We ran PBE+U on Mn$_5$In$_3$O$_{14}$ (space group P31m) and found that its net moment is 0.73 μB/atom. When Cu2As (space group P4/nmm) is calculated with PBEsol, the energy of formation is 0.00 eV/atom.